Crystal, Space group, Functional, Result
Ag2PdO2, Immm, r2SCAN, mean electron mass 0.57 m_e
LiCaMoF6, P42nm, r²SCAN+U, site moments (Mo) 1.76 μB
Ni2RhTe4, Imma, r2SCAN, states at the Fermi level 0.52 per eV per atom
Y2Pd6Si, R-3m, r2SCAN, energy of formation -0.92 eV/atom
NbAu2Zn, P4/mmm, r2SCAN, states at the Fermi level 0.63 per eV per atom
Ba2MgThSe5, Cmc21, r²SCAN+rVV10, energy of formation -2.09 eV/atom
GaMo3Te3, P63/m, r²SCAN+rVV10, permittivity at 633 nm (ε1) 24; permittivity at 633 nm (ε2) 21
TaNb2C2, Immm, r2SCAN, field gradient Vzz (Ta) 33.8 ×10²¹ V/m²; field gradient's asymmetry (Ta) 0.04; quadrupole coupling size (Ta) 2592 MHz; highest NQR line (Ta) 555 MHz; field gradient Vzz (Nb) -4.09 ×10²¹ V/m²; field gradient's asymmetry (Nb) 0.37
C9H12N2O7S, P-1, r²SCAN+rVV10, "electrons per atom (filled shells, N 2p) 4.0; band centre from the valence band top (filled shells, N 2p) -6.38 eV; electrons per atom (filled shells, S 3p) 1.5; band centre from the valence band top (filled shells, S 3p) -6.90 eV"
Na2AgUS4, P2/m, r²SCAN shifted to the HSE06 gap, refractive index at long wavelengths 2.58; electronic permittivity 6.64; refractive index at 589 nm 3.06; birefringence at long wavelengths 0.535; birefringence at 589 nm 0.994; onset of direct absorption at 1 per μm 1.28 eV
NaPa2WO8, Cmmm, r2SCAN, volume 14.0 Å³/atom
HfGa2-type TiAl2, -, r2SCAN, interband ε2 (3 eV) 14; interband ε2 (5 eV) 15
La2IrGa, P21/m, r2SCAN, resistivity times mean free path along worst axis 23.7 ×10⁻¹⁶ Ω m²
Ti2Ta3Si4, P21/c, r2SCAN, mean Bader basin volume (Ti) 11.1 Å³; mean Bader basin volume (Ta) 15.0 Å³; mean Bader basin volume (Si) 18.2 Å³
MgMnV(PO4)2F2, P1, r²SCAN+U shifted to the HSE06 gap, calculated onset above band gap 0.02 eV; onset of direct absorption at 10 per μm 2.18 eV; direct absorption at 589 nm 0.00 per μm; efficiency of an ideal solar cell 0.5 μm thick by direct absorption 15.2 %
RbNa2LiH4, Cmcm, r2SCAN, field gradient Vzz (Rb) 4.36 ×10²¹ V/m²; field gradient's asymmetry (Rb) 0.27; quadrupole coupling size (Rb) 14.1 MHz; highest NQR line (Rb) 7.11 MHz; field gradient Vzz (Na) 0.045 ×10²¹ V/m²; field gradient's asymmetry (Na) 0.51
ZrNi4Sb, F-43m, r2SCAN, elastic constant (C11) 232 GPa; elastic constant (C12) 151 GPa; elastic constant (C44) 76.6 GPa
Cs3Y3NpSe8, R-3m, r²SCAN+rVV10, "sizes of spin moments (with spin-orbit coupling, Np) 2.89 μB; net spin moment (with spin-orbit coupling) 2.88 μB per formula unit"
SrMgAgAl2, Imm2, r2SCAN, unscreened plasma energy of free electrons 5.19 eV; least unscreened plasma energy over polarisations 4.72 eV; lowest plasmon 11.28 eV; plasmonic quality −ε1/ε2 at 633 nm 0.06; sunlight absorbed by an opaque piece 37 %; daylight through a 10 nm film 22 %
LaNiSi, I41md, r2SCAN, "electrons per atom (filled shells, La 5d) 2.2; band centre from the Fermi level (filled shells, La 5d) -2.44 eV; electrons per atom (filled shells, La 4f) 0.2; band centre from the Fermi level (filled shells, La 4f) -1.56 eV; electrons per atom (filled shells, Ni 3d) 8.9; band centre from the Fermi level (filled shells, Ni 3d) -1.89 eV"
NbTeS4, P-1, r²SCAN+rVV10, energy above hull 80 meV/atom; cohesive energy 4.17 eV/atom; density 4.02 g/cm³; formation energy with spin-orbit coupling -0.568 eV/atom
Sc2VFe3, P63/mmc, r²SCAN with spin–orbit coupling, spin magnetisation 0.33 T
Rh2VAl, I4/mmm, r2SCAN, energy of formation -0.76 eV/atom
TaV3Ru6, P21/m, r2SCAN, plasma frequency 2.62 eV; rms Fermi velocity 2.63 ×10⁵ m/s; resistivity times mean free path 22.7 ×10⁻¹⁶ Ω m²; lowest plasma frequency 2.11 eV; highest plasma frequency 3.12 eV; resistivity times mean free path along best axis 17.1 ×10⁻¹⁶ Ω m²
ScIn2CrS6, R3, HSE06, calculated band gap 2.46 eV
La3Al2RhO9, P-3m1, r2SCAN, mean Bader charge (La) 2.15 e; mean Bader charge (Al) 2.60 e; mean Bader charge (Rh) 1.38 e; mean Bader charge (O) -1.45 e
Ag3VS4, Pmn21, r²SCAN shifted to the HSE06 gap, refractive index at 589 nm (along a) 3.64; refractive index at 589 nm (along b) 3.33; refractive index at 589 nm (along c) 4.40
ZnInGaSe2S2, C2, r2SCAN, quadrupole coupling size (In) 39.8 MHz; highest NQR line (In) 6.62 MHz; field gradient Vzz (Ga) 0.55 ×10²¹ V/m²; field gradient's asymmetry (Ga) 0.75; quadrupole coupling size (Ga) 2.28 MHz; highest NQR line (Ga) 1.24 MHz
ScZr2Zn5, I4/mmm, r2SCAN, mean Bader basin volume (Sc) 11.4 Å³; mean Bader basin volume (Zr) 16.7 Å³; mean Bader basin volume (Zn) 18.3 Å³
KMoO2(AsO4), Pnma, r²SCAN shifted to the HSE06 gap, onset of direct absorption at 1 per μm 4.49 eV; calculated onset above band gap 0.21 eV; onset of direct absorption at 10 per μm 4.76 eV; direct absorption at 589 nm 0.00 per μm; efficiency of an ideal solar cell 0.5 μm thick by direct absorption 0.0 %
NbPt9Cu2, P4/mmm, r2SCAN, states at the Fermi level 1.07 per eV per atom
CsBiMgF6, Imma, r2SCAN, volume 18.3 Å³/atom